DFT results

(11-20) Na2CdSTe surface in P3m1, trigonal, film thickness 6.8 Å
functional: DFT-LDA
ionization potential: 5.0 eV

TaW3Mo4 in Pmmm, orthorhombic
functional: rev-vdW-DF2
density of states within about 0.4 eV of the Fermi level: 0.478 states/eV per atom